Simulation summary

F at the Rh/TaN coincidence phase boundary, (111) plane of Rh against the N-terminated (0001) plane of WC-type TaN, 1.00 nm² of interface per solute atom, surface cell ratio 16:13, relative rotation 13.9°, residual TaN strain 1.5% / 1.5% / r2SCAN meta-GGA (remark: not checked against measurements; an idealized interface, with no sites tried inside the TaN; the fracture surfaces are metastable; the host has moments that may be an artifact) / surface segregation energy E_seg^surf relative to substitution in bulk Rh, solute on the Rh fracture surface (negative if bound): -3.73 eV
Ti solute at the Σ9(221)[1-10] STGB in fcc Rh, one impurity atom per 0.87 nm² / r2SCAN meta-GGA (remark: not checked against measurements; the host has moments that may be an artifact) / solute energy at the most stable free-surface site on either side of the fracture, relative to substitutional solution in bulk Rh (negative = segregates): -0.44 eV
interfacial Cu in the Rh(111)/Ti-TiN(111) coincidence interface (Ti-terminated TiN), 1.00 nm² of interface per solute atom, surface cell ratio 16:13, relative rotation 13.9°, residual TiN strain -0.4% / -0.4% / r2SCAN meta-GGA (remark: not checked against measurements; an idealized interface, with no sites tried inside the TiN; the conductor would break within itself first) / E_seg^FS, solute from a bulk substitutional site in Rh to the TiN fracture surface (negative = binding): -0.04 eV
P at the Rh(111)/β-Si3N4(0001) coincidence interface, 1.56 nm² of interface per solute atom, surface cell ratio 25:3, relative rotation 30°, residual Si3N4 strain 2% / 2% / r2SCAN meta-GGA (remark: not checked against measurements; an idealized interface, with no sites tried inside the Si3N4; the host has moments that may be an artifact; may not be fully relaxed; includes a transfer of charge that parted faces wouldn't have) / E_seg^FS, solute from a bulk substitutional site in Rh to the Si3N4 fracture surface (negative = binding): 0.13 eV
Ta at the Rh/SiO2 coincidence phase boundary, (111) plane of Rh against the O-terminated (0001) plane of α-quartz SiO2, 0.81 nm² of interface per solute atom, surface cell ratio 13:4, relative rotation 13.9°, residual SiO2 strain -1.5% / -1.5% / r2SCAN meta-GGA (remark: not checked against measurements; an idealized interface, with no sites tried inside the SiO2; the host has moments that may be an artifact; the fracture surfaces are metastable; the bare oxygen-rich face may have a lower form) / surface segregation energy E_seg^surf relative to substitution in bulk Rh, solute on the Rh fracture surface (negative if bound): -0.06 eV